[r2SCAN+rVV10] Ba2 F1 In1 Sb2 in No. 132, (100) slab: ionization energy = 3.80 eV
[DFT (r2SCAN)] CsNbB2O6 in Pmn21, (010) surface: ionization energy = 6.21 eV
[DFT (r2SCAN)] wurtzite MgTe, (10-10) slab: ionization energy = 6.08 eV
[DFT (r2SCAN)] strontium copper vanadium oxide (Sr2CuVO6) in No. 225, (210) slab: ionization energy = 5.54 eV
[r2SCAN+rVV10] strontium tin selenide (Sr3Sn4Se) in No. 140, (001) slab: ionization energy = 2.82 eV
[DFT (r2SCAN)] CaZnS2 in Pna21, (100) surface: ionization energy = 5.58 eV
[DFT (r2SCAN)] Ac1 Al1 O6 Sr1 Ti1 in No. 216, (110) slab: ionization energy = 6.14 eV
[DFT (r2SCAN)] NaTbS2 in Fd-3m, (100) surface (remark: 4f levels left out): ionization energy = 5.36 eV